- Rh(CH2CHCH)(CO)2 adsorbed on Rh(100): r2SCAN+rVV10//rev-vdW-DF2 (remark: the same calculation in rev-vdW-DF2 missed its lab check) formation energy (against Rh(s), CH4(g), H2O(g) and H2(g)) 4.63 eV
- one iridium atom adsorbed on the (111) surface of iridium already carrying 23.3 boron atoms per square nanometer, lateral cell area: 1.03 nm²: RPBE//rev-vdW-DF2 (remark: the same calculation in rev-vdW-DF2 missed its lab check on clean surfaces; the search may have missed a lower arrangement of the layer) formation energy (against Ir(s)) -0.01 eV, change in adsorption energy from the clean surface (positive if weaker) -1.73 eV